First-principles data

| formula | symmetry | system | method | remark | result |
|---|---|---|---|---|---|
| Zr2Mo3Al | R-3m, no. 166 | - | DFT-PBEsol | doubtful | bulk resistivity × MFP, directional mean 9.653 10⁻¹⁶ Ω m² |
| HfMoGe | Pnma, no. 62 | under biaxial strain of +3% in the (100) plane | HISS | - | density of states within about 0.4 eV of the Fermi energy 0.293 states/eV per atom; elastic strain energy 29.39 meV atom⁻¹; mean in-plane stress (negative in compression) 9.052 GPa |